Computed values

magnesium zinc selenide MgZnSe<sub>2</sub> (P-4m2, No. 115), Rh<sub>Mg</sub> center, an ordered alloy by DD-RSH-CAM -> FWHM at room temperature of the luminescence from hole capture by a centre of charge -1 0.36 eV